First-principles data

When Ni$_{9}$Fe$_{2}$Mn (space group P-3m1) is calculated with PET-OMat-S (machine-learned potential), the elastic stiffness coefficient c$_{44}$ is 81.10 GPa.

We ran LDA on zinc silicon nitride (space group P-6m2) and found that its elastic stiffness coefficient c$_{44}$ is 9.52 GPa.

We ran PET-OMat-S+D3(BJ) (machine-learned potential) on ordered Mg$_{0.75}$Zn$_{0.25}$O (space group R-3m) and found that its elastic stiffness coefficient c$_{44}$ is 88.84 GPa, its Hill-averaged Poisson ratio is 0.243, its longitudinal wave speed c$_{L}$ in a polycrystal is 8.302 km s⁻¹, its transverse elastic wave velocity in the polycrystal is 4.835 km s⁻¹ and its θ$_{D}$ from elastic constants is 754.1 K.

We ran PET-OMAD-S (machine-learned potential) on InAl$_{2}$As$_{2}$Bi (space group P3m1) and found that its elastic stiffness coefficient c$_{44}$ is 19.09 GPa, its Hill-averaged Poisson ratio is 0.332, its longitudinal wave speed c$_{L}$ in a polycrystal is 3.799 km s⁻¹, its transverse elastic wave velocity in the polycrystal is 1.903 km s⁻¹ and its θ$_{D}$ from elastic constants is 211.8 K.

When ordered Hg$_{0.5}$Zn$_{0.5}$S$_{0.75}$Se$_{0.25}$ (space group P3m1) is calculated with revPBE+D3(BJ), the elastic stiffness coefficient c$_{44}$ is 15.31 GPa, the Hill-averaged Poisson ratio is 0.368, the longitudinal wave speed c$_{L}$ in a polycrystal is 3.646 km s⁻¹, the transverse elastic wave velocity in the polycrystal is 1.669 km s⁻¹ and the θ$_{D}$ from elastic constants is 196.9 K.

We ran PET-OMAD-S (machine-learned potential) on Al$_{2}$Ba (space group P4/nmm) and found that its elastic stiffness coefficient c$_{44}$ is 21.74 GPa.

We ran PET-MAD-S 1.6 (machine-learned potential) on Li2BaSrH6 (space group P4/mmm) and found that its elastic stiffness coefficient c$_{44}$ is 48.84 GPa.

We ran Stillinger-Weber (force field) on ordered Hg$_{0.5}$Zn$_{0.5}$S (space group P3m1) and found that its elastic stiffness coefficient c$_{44}$ is 22.92 GPa.

We ran SevenNet-l3i5 (machine-learned potential) on HfZrTiN3 (space group P3m1) and found that its elastic stiffness coefficient c$_{44}$ is 149.3 GPa, its Hill-averaged Poisson ratio is 0.291, its longitudinal wave speed c$_{L}$ in a polycrystal is 6.889 km s⁻¹, its transverse elastic wave velocity in the polycrystal is 3.738 km s⁻¹ and its θ$_{D}$ from elastic constants is 554.5 K.

We ran PET-OMat-S (machine-learned potential) on NiRuHfSi$_{2}$ (space group I-4m2) and found that its elastic stiffness coefficient c$_{44}$ is 79.10 GPa, its Hill-averaged Poisson ratio is 0.310, its longitudinal wave speed c$_{L}$ in a polycrystal is 5.714 km s⁻¹, its transverse elastic wave velocity in the polycrystal is 3.000 km s⁻¹ and its θ$_{D}$ from elastic constants is 409.5 K.

We ran PET-OMat-S (machine-learned potential) on Ti$_{2}$Hf$_{2}$N$_{3}$ (space group R3m) and found that its elastic stiffness coefficient c$_{44}$ is 64.37 GPa, its Hill-averaged Poisson ratio is 0.301, its longitudinal wave speed c$_{L}$ in a polycrystal is 5.782 km s⁻¹, its transverse elastic wave velocity in the polycrystal is 3.083 km s⁻¹ and its θ$_{D}$ from elastic constants is 447.0 K.

We ran LDA on SnSi$_{5}$ (space group P3m1) and found that its elastic stiffness coefficient c$_{44}$ is 48.79 GPa.

We ran SevenNet-0 (machine-learned potential) on PbTiO2Te (space group P4/mmm) and found that its elastic stiffness coefficient c$_{44}$ is 4.66 GPa and its Hill-averaged Poisson ratio is 0.348.

When Pt$_{3}$Pd$_{2}$ (space group R-3m) is calculated with MACE-MPA-0 (machine-learned potential), the elastic stiffness coefficient c$_{44}$ is 44.96 GPa.

When CuNi$_{2}$Mo (space group P-6m2) is calculated with PET-OMat-S (machine-learned potential), the elastic stiffness coefficient c$_{44}$ is 69.65 GPa, the Hill-averaged Poisson ratio is 0.382, the longitudinal wave speed c$_{L}$ in a polycrystal is 5.127 km s⁻¹, the transverse elastic wave velocity in the polycrystal is 2.238 km s⁻¹ and the θ$_{D}$ from elastic constants is 324.7 K.

We ran Stillinger-Weber (force field) on Zn3SeTe2 (space group P3m1) and found that its elastic stiffness coefficient c$_{44}$ is 25.22 GPa, its Hill-averaged Poisson ratio is 0.321, its longitudinal wave speed c$_{L}$ in a polycrystal is 4.396 km s⁻¹, its transverse elastic wave velocity in the polycrystal is 2.259 km s⁻¹ and its θ$_{D}$ from elastic constants is 252.7 K.